Computed values

Compound & Symmetry & Method & Result \\
\hline
Na$_2$InGaTe$_4$ & I-4 & r2SCAN+rVV10 & effective mass of holes in the a–b plane 0.88 mₑ; effective hole mass along the crystallographic c axis 0.34 mₑ \\
Ti$_2$Si & Pnma & r2SCAN meta-GGA & second-order elastic constant C$_{44}$ 109 GPa; second-order elastic constant C$_{55}$ 59.9 GPa; second-order elastic constant C$_{66}$ 111 GPa \\
soda niter (NaNO$_3$) & - & r2SCAN meta-GGA & mean Bader atomic volume of sodium 8.4 Å3; mean Bader atomic volume of nitrogen 5.8 Å3; mean Bader atomic volume of oxygen 15.6 Å3 \\
NaNpO$_2$(AsO$_4$) & P-1 & r2SCAN meta-GGA & ΔE to next VB (same spin) 0.24 eV; magnitude of the VBM offset between spin channels 0.82 eV \\
Sr$_4$V$_2$O$_9$ & P-3c1 & HSE06 hybrid DFT & calculated electronic band gap 3.51 eV \\
Ba$_2$AuGa$_4$Al$_3$ & P-4m2 & r2SCAN meta-GGA & real part of the dielectric function at 633 nm 1.1; imaginary permittivity ε″ at 633 nm 23 \\
WPt6Cu & P4/mmm & r2SCAN meta-GGA & W 5d projected DOS at the Fermi level (states/eV per W atom) 0.39; Pt 5d projected DOS at the Fermi level (states/eV per Pt atom) 0.58; Cu 3d projected DOS at the Fermi level (states/eV per Cu atom) 0.16 \\
MgScHf2N4 & Imma & r2SCAN meta-GGA & average volume per atom 11.3 A^3/atom \\
LiPu$_4$Tl$_5$ & P4/mmm & r2SCAN meta-GGA & Li-site V$_{zz}$ 0.02 ×10²¹ V/m² \\
Rb2Sr(TeO3)2 & R-3m & r2SCAN meta-GGA & effective mass of holes in the a–b plane 9.5 mₑ; effective hole mass along the crystallographic c axis 3.9 mₑ \\
Sr2CaPd4Bi3 & P-4m2 & r2SCAN+rVV10 & mean Bader atomic volume of strontium 20.8 Å3; mean Bader atomic volume of calcium 14.4 Å3; mean Bader atomic volume of palladium 26.0 Å3; mean Bader atomic volume of bismuth 30.7 Å3 \\
NbCo$_7$ & Fm-3m & r2SCAN meta-GGA & colour parameter L* 82; a* (CIELAB colour) 6; color parameter b* -3; CIELAB chroma 6 \\
LiBaPu$_2$N$_4$ & Cmcm & r2SCAN meta-GGA & Ba 5d projected DOS at the Fermi level (states/eV per Ba atom) 0.044; Pu 6d projected DOS at the Fermi level (states/eV per Pu atom) 0.052; Pu 5f projected DOS at the Fermi level (states/eV per Pu atom) 0.50; N 2p projected DOS at the Fermi level (states/eV per N atom) 0.068 \\
Mn$_2$AlC & R3m & r2SCAN meta-GGA & bulk resistivity times mean free path along the axis where the product is largest 23.3 ×10⁻¹⁶ Ω m² \\
NaGaUCl$_6$ & P-31c & r2SCAN+U & shortest U–Cl distance 2.64 angstrom; shortest Na–Cl distance 2.80 angstrom; shortest Ga–Cl distance 3.02 angstrom \\
RuAgP & P4/nmm & r2SCAN meta-GGA & mean Bader atomic volume of ruthenium 14.7 Å3; mean Bader atomic volume of silver 17.7 Å3; mean Bader atomic volume of phosphorus 14.6 Å3 \\